Computed values

Within DFT-r2SCAN, Bi segregated at the Σ5 (210)[001] symmetric tilt grain boundary in fcc Al (substituting for Al 2.9 Å from the boundary plane, one solute atom per 0.89 nm²) (remark: this method missed its lab check) is found to have a segregation energy relative to a substitutional site in bulk Al (negative = favorable segregation) of -0.32 eV.